DFT results

TiRuO3 (space group R-3), neutral Ru monovacancy (VRu), 40-atom cell; HSE06; calculated widest gap near the Fermi level 0.843 eV; calculated gap between filled and empty levels 0.129 eV; net spin moment of the cell 2 μB; largest spin moment on one atom 0.365 μB
chalcopyrite CuAlSe2 (space group I-42d), B substituting for Cu, 1 in 8; PBEsol; substitution energy 3.9 eV
N5S5Cl (space group C2/c), P substituting for N (site 1 of 3), 1 in 20; rVV10; substitution energy -0.3 eV
WPt6Cu (space group P4/mmm); r2SCAN; density of states within about 0.4 eV of the Fermi level 0.666 states/eV per atom
RhCo2(100) slab (space group P4/nmm), 10.3 Å film; r2SCAN; density of states within about 0.2 eV of the Fermi level 1.071 states/eV per atom; spin polarisation near the Fermi level -44.63 %; largest spin moment on one atom 2.091 μB
Zr3TaS8 (space group R-3m), Bi substitutional on Ta (BiTa), 1 in 4; r²SCAN+D3(BJ); substitution energy 2.2 eV
HfNi6Ge6(10-11) slab (space group P6/mmm), 11.4 Å film; PBEsol; surface energy 1.5 J/m²
TiMn2S6 (space group C2/m), 2D form, 2 layers; r²SCAN+rVV10; cleavage energy 0.3 J/m²
KNaPH (space group P3m1); DD-RSH-CAM; calculated band gap 2.4 eV
arsenopyrite-type FeAsSe; PBEsol; hole mass (harmonic mean over directions) 1.698 m_e
Fr2TeS2 (space group Cmc21), (110) surface, 6.4 Å film; HSE06; calculated band gap 2.7 eV
Y2ZnSn(010) slab (space group P21/m), 6.3 Å film; r²SCAN+D3(BJ)-ATM; surface energy 1.3 J/m²
AgCuCdSnSe4 (space group I-4), S substitutional on Se (SSe), 1 in 20; r2SCAN; substitution energy -0.1 eV
Cu5In(10-10) slab (space group P-62m), 4.0 Å film; HSE06; work function 4.2 eV
MgCd2ZnTeS3 (space group Cm); LDA; hole mass (harmonic mean over directions) 0.317 m_e
RbHgF2Br (space group P21/m); PBEsol; calculated smallest direct gap 2.541 eV
Pd14AuBi (space group P4/mmm); TASK; density of states within about 0.4 eV of the Fermi level 1.262 states/eV per atom
CoAg(11-20) slab (space group P3m1), 4.0 Å film; r2SCAN; net magnetic moment 1.0 μB per atom
Nb2SSeTe2 (space group P3m1), neutral Se-on-Te antisite (SeTe) (site 1 of 2), 24-atom cell, from the pure elements; rev-vdW-DF2 (remark: doubtful: the cells may differ in a second way, such as a distortion that only some of them made, so their differences needn't come from the stated change); formation energy -0.7 eV
Ni5Co3Cu3 (space group Cm); MACE-MPA-0 (machine-learned potential); volume 11 Å³ per atom
Pt4SSe7 (space group P3m1), I substitutional on Se (ISe) (site 1 of 7), 1 in 21; r²SCAN+D3(BJ); lattice constant a 3.717 Å; mean distance from the doped site to its 3 nearest neighbours 2.742 Å; change in volume per atom 1.485 %
SrCaY4S8 (space group R3m), neutral O at an interstitial site (O_i), 28-atom cell, from the pure elements; HSE06 (remark: doubtful: it includes the strain energy of another functional's geometry); formation energy -1.0 eV
Rb2NbCl6 (space group Fm-3m), O substitutional on Cl (OCl), 1 in 24; PBEsol; substitution energy -1.8 eV
ZrSnTe3S, sheet; MS-B86bl (remark: doubtful); work function 5.1 eV